{"formula": "cubic perovskite SrNbO₃", "xc": "r2SCAN", "redness minus yellowness (a* − b*)": -25}
{"formula": "Sc2Au2Sn", "sg": "P4/mbm", "xc": "r2SCAN", "redness minus yellowness (a* − b*)": -1}
{"formula": "NaB₂P₂", "sg": "Pmm2, no. 25", "case": "wavelength: 633, thickness: 10", "xc": "PBEsol", "redness minus yellowness (a* − b*)": 29}
{"formula": "Li₂CuSn₂", "sg": "I4₁/amd, no. 141", "xc": "r2SCAN", "redness minus yellowness (a* − b*)": 14}
{"formula": "Ta₂P", "sg": "Pnnm, no. 58", "xc": "r2SCAN", "redness minus yellowness (a* − b*)": -1}
{"formula": "MoReO₆", "sg": "Fm3̄m, no. 225", "xc": "r2SCAN", "redness minus yellowness (a* − b*)": 22}
{"formula": "Zr₂PTe₂", "sg": "R3̄m, no. 166", "xc": "r2SCAN", "redness minus yellowness (a* − b*)": -5}
{"formula": "AuZnGe", "sg": "F4̄3m, no. 216", "xc": "r2SCAN", "redness minus yellowness (a* − b*)": 16}
{"formula": "KTlC₄", "sg": "P3̄m1, no. 164", "xc": "r2SCAN", "redness minus yellowness (a* − b*)": -15}
{"formula": "NaIrB", "sg": "P4/nmm, no. 129", "xc": "r2SCAN", "redness minus yellowness (a* − b*)": 10}
{"formula": "Li₆Cu₈Al₁₅", "sg": "P3̄m1, no. 164", "xc": "r2SCAN", "redness minus yellowness (a* − b*)": 3}